Ta-O bond breaking by HF(aq) in Ta2O5 modeled as a TaO(OH)2-OTaO(OH)2 cluster, no additional explicit H2O molecules, 1 mol/L etchant, path in which the incoming group first binds to the metal | r²SCAN-D4/SMD//B3LYP-D4 (remark: this method missed its lab check; the change with temperature is unreliable; the metal has fewer neighbors than in many solids, so may react far more easily than its film; the metal may hold too few waters; ωB97M-V's barriers on metals are below measured ones; forms with a further bridge, which can be much lower, were left out) | common logarithm of the transition-state theory (TST) rate per bond per second in 1 molar etchant at 80 °C 2.8
CaF2 in No. 225, P replacing Ca | DD-RSH-CAM (remark: this charge state isn't settled) | distance of the P atom from the lattice site, charge +1 0.02 angstrom | distance of the P atom from the lattice site, charge 0 0.21 angstrom
β-Si3N4 in P63/m, P on Si's site next to Ti on Si's site, charge -2, spin 1/2, about C1 symmetry, nucleus: Si with 4 N at 1.69 to 1.76 Å, 3.02 Å from the atom with the most spin | r²SCAN on HSE06 geometries | N↑ − N↓ in the atom's Voronoi cell 0.025 electrons
WN in No. 221, one Ar atom captured by the N monovacancy, Ar with 4 W and 8 N neighbors | r²SCAN | net Bader charge of argon -0.22 e | volume of the Ar atom's Bader basin 13.8 Å3
otherwise clean Ge(001)-2×1, strained by −3.0% in its plane, reaction SiH3* → SiH2* + H* (decomposition of an adsorbed fragment; the group's H moves to a surface Ge atom that is three or more bonds from its site, and its Si atom bonds to a surface Ge atom that is two bonds from its site) at the two atoms of one dimer (Ge-SiH3 and Ge-H), 2.41 nm² cell | r²SCAN+rVV10 (remark: this method missed its lab check on barriers; a lower path may exist; a state with two lone dangling bonds may have a lower, spin-polarized form) | forward activation energy 1.56 eV | activation energy of the reverse reaction 1.43 eV
hydroxylated wurtzite ZnO(0001) (5.6 bridging OH/nm²), surface Zn atom (bonded to 3 O, and to Cl of the adsorbate; 1.3 Å below the adsorbate-free surface's top heavy atom) beside the adsorbed product of the step O-H* + GaCl3 → O-GaCl2* + HCl, θ = 0.92 nm⁻² | PBEsol ΔSCF on r²SCAN+rVV10 geometries (remark: its lab check passed, but had no case like this; the slab has an unscreened polarization field; the slab's own field lowers the top's lines by roughly 0.2 eV against the substrate's; its calibration, in a metal, may not carry over; the product may have lower forms) | Zn 2p3/2 core ionization energy (relative to the vacuum level of the surface with no adsorbate, calibrated using one experimental peak) 1024.63 eV
W_2 on graphene, unreacted with the surface | PBEsol (remark: the same calculation in r2SCAN+rVV10 missed its lab check) | heaped or upright minus flat-lying energy difference -0.12 eV
AlN in No. 186, ordered alloy formed by replacing 1 out of every 8 N atoms with O, wurtzite, neutral Al8N7O cell (Cm), shear on the (10-10) plane in the [-12-10] direction, other stresses relaxed | r²SCAN (remark: not checked against measurements; the cell distorts with no load, and only one orientation of that was followed; earlier instabilities weren't tested) | ideal shear strength (first maximum of the true stress) 17.6 GPa | engineering shear strain at peak shear stress 22.6 % | relative change in ideal shear strength τ_max vs. the pure host -11.4 %
otherwise uncovered (11-20) surface of GaN, reaction N2H4(g) + C2H5* → N2H3* + C2H6(g) (exchange with a surface group; the molecule's H atom bonds to the surface group's C atom, and the rest of the molecule stays on the surface) at a surface Ga atom, H adsorbed on a neighbouring N atom, 1.14 nm² slab cell | r²SCAN+rVV10 (remark: not checked against measurements) | energy of adsorption before reaction, with negative values for bound states -2.12 eV | reaction energy ΔE, separated reactants → separated products -0.60 eV | best-site reaction energy including product desorption, from separated reactants to separated products (best of the sites found) -1.28 eV | ΔE_rxn from the separated reactants to the adsorbed products, prior to desorption -1.01 eV | desorption energy of the gaseous product 0.41 eV
gaseous W(CO)4(NMe3)⁺, rearranged, cation of: tetracarbonyl(trimethylamine)tungsten | ωB97M-V//ωB97X-D3(BJ) | ground-state spin multiplicity (2S + 1) 2
Mg/Nb co-substituted Hf0.5Zr0.5O2 (monoclinic, P21/c) with cation fractions of 6.25% and 12.5%, respectively, stress-free, Hf13Zr13Nb4Mg2O64 SQS supercell, one configuration | r²SCAN+rVV10 | density 7.529 g/cm³ | effective frequency of the polar phonons 342 cm-1
Ag at the symmetric (10-13)[1-210] tilt GB in Ru (hcp), substitutional at Ru site, 1.5 solute atoms/nm² | PBEsol + Landauer transport (remark: the same calculation in r2SCAN missed its lab check on pure metals' clean boundaries; may not be converged) | solute-induced increase in specific grain boundary resistance 0.079 fΩ m² | RA product 0.399 fΩ m² | 1 − T̄ (T̄ = mean electron transmission probability) 41.1 % | areal Landauer conductance 1.031 ×10¹⁵ S/m²
low quartz (SiO2), S–Sn complex (S_O–Sn_Si), spin magnetic moments of 0 and 1 μB in charge states +2 and +1, respectively, metastable in charge state +1 | r²SCAN (remark: it has rearranged away from the named sites; one charge is never the lowest (negative U); this method missed its lab check) | (+1/+2) defect level above the top of the valence band 1.16 eV | (+1/+2) defect level below the bottom of the conduction band 5.45 eV
exit-channel complex of the gas-phase RuHCl3 + BH3 → RuH2Cl2 + BH2Cl ligand exchange, spin multiplicity 1 | ωB97X-D3(BJ) | interatomic distance R(Ru-Cl) for the bond cleaved during the reaction 2.52 angstrom | Ru–Cl Mayer BO (bond cleaved in the reaction) 0.37 | interatomic distance R(B-H) for the bond cleaved during the reaction 2.32 angstrom | B–H Mayer BO (bond cleaved in the reaction) 0.06 | r(Ru–H) for the bond made in the reaction 1.58 angstrom | Mayer bond order for the ruthenium–hydrogen bond established in the course of the reaction 0.52
GaAs, Te–vacancy complex (Te_As–V_As), net magnetization 1 μB (q = +1), 0 μB (q = 0) | HISS (remark: one charge is never the lowest (negative U); such values missed their lab check) | Eem for electron capture at q = +1 (vertical, if radiative) 0.46 eV | vertical photoionization energy for hole emission from charge state +1 1.26 eV
dissociation of adsorbed AlH(CH3)2 into adsorbed Al(CH3)2 and H on Al/Sc-terminated Al3Sc(111) at a preadsorbed Sc coverage of 10.3 nm⁻², supercell area of 1.16 nm² | rev-vdW-DF2 (remark: this method missed its lab check on clean surfaces' barriers; the program warned about an electronic state) | reverse activation barrier from the separately adsorbed products 0.65 eV
Σ3 (112)[1-10] symmetric tilt grain-boundary diffusion of the substitutional W–vacancy pair, vacancy on Al sites, in CsCl-type IrAl | RPBE (remark: not checked against measurements; may depend on the cell's width; a path might leave an antisite behind; not relaxed in its magnetic state) | barrier height for diffusive migration along [11-1] 3.82 eV
cubic Y2O3 in No. 206, Si replacing Y, charge +2, spin 1/2, on the Y site with 6 O at a mean 2.28 Å, about C1 symmetry, nucleus: O with 1 Si at 1.68 Å and 3 Y at 2.53 to 2.79 Å, 2.92 Å from the atom with the most spin | PBEsol on HSE06 geometries | ¹⁷O A_iso -1.54 MHz | anisotropic ¹⁷O hyperfine coupling constant b (A∥ = a + 2b) -7.79 MHz | ¹⁷O CQ -3.59 MHz | N↑ − N↓ in the atom's Voronoi cell 0.048 electrons
amorphous Ga-Zn-O with Ga:Zn = 5:1, Ga atom (bonded to 4 O; 2.58 Å from the defect) at an O vacancy (charge +2; the missing O was bonded to 3 Ga; nearest metals Ga at 2.1 Å, Ga at 2.6 Å, Ga at 2.7 Å, Ga at 2.9 Å and Ga at 3.8 Å) | r²SCAN (remark: such values missed their lab check; a learned potential made the glass; includes a lasting rearrangement of the glass) | NQCC C_Q for Ga-71 -34.6 MHz | electric-field-gradient (EFG) asymmetry η 0.58
AlMo3 in No. 223, Cr3Si structure, sheared on the (001) plane in the [110] direction, all other stresses zero | r²SCAN (remark: not checked against measurements) | engineering shear strain at peak shear stress 31.5 %
isolated In adatom on Pt(100) | RPBE (remark: the same calculation in r2SCAN+rVV10 missed its lab check on metal adatoms) | E_ads (vs. isolated atom, negative = bound) -3.742 eV
adsorbate-free In0.5Ga0.5As(110), etch step HBr(g) → Br (on 1 In) + H (on 1 As) (HBr splitting its H-Br bond, starting over In and As), cell area 1.46 nm² | HSE06-D3(BJ)//r²SCAN+rVV10 (remark: not checked against measurements; the alloy is an ordered stand-in) | energy change on adsorption of the intact reactant (negative if bound) -0.49 eV | energy change on forming the product from the separated reactants -1.43 eV | ΔE_min of the same dissociation, separated reactants → lowest product found, any bonding -1.56 eV
sinoite (Si2N2O), Al–Al complex (Al_Si–Al_Si), charge -1, spin 1/2, about C1 symmetry, nucleus: Si with 1 O at 1.63 Å and 3 N at 1.71 to 1.73 Å, 4.33 Å from the atom with the most spin | r²SCAN on HSE06 geometries (remark: the isotropic part lacks core polarization) | ²⁹Si isotropic hyperfine coupling constant -4.67 MHz | anisotropic part b of the silicon-29 hyperfine interaction (where A∥ = a + 2b) -0.66 MHz
hydrogen interstitial (H_i) in a-In-Sn-Zn-O with In:Sn:Zn = 1:1:1 | r²SCAN (remark: a learned potential made the glass; not checked against measurements; the RPA puts such levels lower in energy; some of its traps are shallow in r2SCAN, and may ionise in a larger cell) | site-to-site standard deviation of the +1/-1 thermodynamic transition level 0.25 eV | standard deviation among sites of the charge-state transition level (+1/-1), after any energetically downhill hop in either charge state 0.25 eV
a Si vacancy near the interface of SiO2 on relaxed Si0.5Ge0.5(001), 0.8 Å into the Si0.5Ge0.5 from interface 2, at a site bonded to 1 Ge + 2 O + 1 Si | HISS (remark: one site in one model; the defect moves or rebonds away from this site; the same calculation in HSE06 missed its lab check) | effective U for charge state -1 0.55 eV
As vacancy close to the interface between Al2O3 and the As-terminated In0.5Ga0.5As(001) surface, 3.8 Å from interface 1 toward the In0.5Ga0.5As bulk, top As-terminated (001) In0.5Ga0.5As/Al2O3 boundary, bonds to 2 Ga + 2 In | HSE06 (remark: one site in one model; one charge is only metastable; includes a wider rearrangement of the stack; this method missed its lab check) | ε(+3/+1) − E_VBM, In0.5Ga0.5As -0.28 eV | trap level (+3/+1) below EC of In0.5Ga0.5As 0.80 eV | trap energy ET − EV for the +3/+1 transition, with respect to the a-Al2O3 valence band 3.79 eV | depth of the (+3/+1) defect level below the conduction band edge of amorphous Al2O3 1.65 eV | ε(+2/+1) − E_VBM, In0.5Ga0.5As -0.69 eV | trap level (+2/+1) below EC of In0.5Ga0.5As 1.21 eV
fcc Ir Σ5 (001) twist grain boundary containing O, Ir substitutional site, 0.3 Å off the boundary plane, 1 solute/0.74 nm² | r²SCAN (remark: this method missed its lab check; the solute relaxes over 1 Å off that site) | E_seg vs. substitutional solute in bulk Ir (E_seg < 0: segregation favored) -1.39 eV
(001)-oriented anatase TiO2/ZrO2 superlattice, 5:1 cation-plane layering, unstressed cell, C2 symmetry, ideal anatase cell axes, a ≤ b | PBEsol (remark: the same calculation in PBEsol on the r2SCAN+rVV10 structure missed its lab check) | optical dielectric constant ε_opt (E ∥ a) 6.42 | clamped-ion permittivity along the b axis 6.42 | ε∞ along c 5.80
sapphire (Al2O3), C–Hf complex (C_O–Hf_Al), charge 0, spin 1/2, about C1 symmetry, nucleus: O with 3 Al at 1.84 to 1.99 Å and 1 Hf at 2.06 Å, 4.05 Å from the atom with the most spin | HSE06 | ¹⁷O A_iso -15.7 MHz | anisotropic ¹⁷O hyperfine coupling constant b (A∥ = a + 2b) -4.35 MHz | ¹⁷O CQ 2.25 MHz | EFG asymmetry (Vxx − Vyy)/Vzz 0.80 | N↑ − N↓ in the atom's Voronoi cell 0.023 electrons | s-orbital spin population in the atom's PAW sphere 0.002 electrons
clean Si(001)-(2×1), reaction BH3(g) → BH2* + H* (dissociative adsorption) at neighbouring atoms of two dimers in one row (bare Si and bare Si), 2.36 nm² supercell | rev-vdW-DF2//r²SCAN+rVV10 (remark: r2SCAN+rVV10 missed its lab check on barriers; a higher saddle may lie on the way; the path was followed in a higher electronic state; the saddle covers only a later part of the step; the saddle covers only part of the step) | activation energy of the reverse reaction 0.41 eV
V_O–H complex near the a-HfO2/a-InGaZnO4 interface, a-InGaZnO4 side of interface 2, d = 2.0 Å | HISS (remark: one site in one model; the glass itself may hold the carrier; the passivant doesn't stay bonded at the defect; includes a wider rearrangement of the stack; its depth differs with its charge; the same calculation in HSE06 missed its lab check) | trap energy ET − EV for the +3/+1 transition, with respect to the a-InGaZnO4 valence band 3.46 eV
gaseous W(C6H6), name: (benzene)tungsten | G0W0@ωB97X-D3(BJ)//ωB97X-D3(BJ) (remark: not checked against measurements; a ground state's spin is unsure) | EB of occupied level 7 (numbered from the HOMO, degenerate levels grouped) 13.4 eV | EB of occupied level 8 (numbered from the HOMO, degenerate levels grouped) 15.1 eV | EB of occupied level 9 (numbered from the HOMO, degenerate levels grouped) 15.3 eV | EB of occupied level 10 (numbered from the HOMO, degenerate levels grouped) 16.3 eV | EB of occupied level 11 (numbered from the HOMO, degenerate levels grouped) 17.9 eV | EB of occupied level 12 (numbered from the HOMO, degenerate levels grouped) 20.0 eV